Computed values

With HSE06 hybrid DFT, we obtain for InGa2AlAs4 (Pmm2, #25) a theoretical lowest direct bandgap of 1.294 eV. With DFT (PBEsol), we obtain for Cu3PTe4 (P-43m, #215) (remark: without LO-TO splitting) a top zone-centre optical mode of 258 cm-1. With PET-MAD-S 1.6 (machine-learned potential), we obtain for Sn2Pb9Si (P3m1, #156) a K0 of 35 GPa. With r2SCAN meta-GGA, we obtain for L12 Ni3Sn (Pm-3m) a wavenumber of the lowest-lying optical phonon at the Brillouin zone centre (negative if imaginary) of 147.7 cm-1. Calculations on La3Zn2Ga (P4/mmm, #123) with DFT (PBEsol) (remark: without LO-TO splitting) yield a top zone-centre optical mode of 124 cm-1. With DFT (PBEsol), we obtain for Ag2InAlS2Se2 (C2, #5) an enthalpy of formation of -0.53 eV per atom. With DFT (PBEsol), we obtain for Ta2AlCo5 (C222, #21) a magnetic moment per atom of 0.21 Bohr magnetons per atom. Calculations on SrRhZn (Imma) with PET-OMat-S (machine-learned potential) yield a K0 of 66 GPa. Calculations on HfZrO (P3m1, #156) (+3.6% shear strain between [0001] and [1-100]) with r2SCAN meta-GGA yield an average nearest-neighbor distance of 2.290 Å, a smallest first-neighbour distance of zirconium of 2.317 Å and a longest Zr–neighbour distance in the first coordination sphere of 2.371 Å. Calculations on Pd6Ge2Si (P-6, #174) with DFT (PBEsol) yield a wavenumber of the lowest-lying optical phonon at the Brillouin zone centre (negative if imaginary) of 39.53 cm-1, an e-ph resistivity at room temperature (I ∥ ab) of 23.16 micro-ohm cm, a ρph(300 K) along c of 18.95 micro-ohm cm, an EPC constant λ of 0.323 and an electron mean free path at room temperature of 9.289 nm. With HISS, we obtain for Nd3SiN (Pm-3m, #221) (remark: doubtful: the cells may be in different spin or electronic states, so their differences needn't come from the stated change) a density of states within about 0.2 eV of the Fermi energy of 0.470 states/eV per atom, a spin polarization near the Fermi level of 15.29 % and a largest local magnetic moment (spin contribution) of 3.025 μB. With HSE06 hybrid DFT, we obtain for KO (P42/mnm) a theoretical electronic band gap of 3.19 eV. With HSE06 hybrid DFT, we obtain for MgBeGe2P4 (I-4, #82) (-1% biaxial strain in the (110) plane) a length of lattice vector c of 10.60 Å, a volumetric mass density of 3.239 g/cc, an average nearest-neighbor distance of 2.264 Å, a smallest first-neighbour distance of phosphorus of 2.192 Å, a longest P–neighbour distance in the first coordination sphere of 2.465 Å and a strain component in the direction normal to (110) of 0.639 %. Calculations on Sc4InAl (Amm2) with optB86b-vdW yield a density of states within about 0.4 eV of the Fermi energy of 1.179 states/eV per atom. With mTASK, we obtain for BaPbCdO2Br2 (Cm) a theoretical electronic band gap of 4.41 eV. With r2SCAN meta-GGA, we obtain for Al4S4TeSe (Imm2, #44) a static k value of 6.9.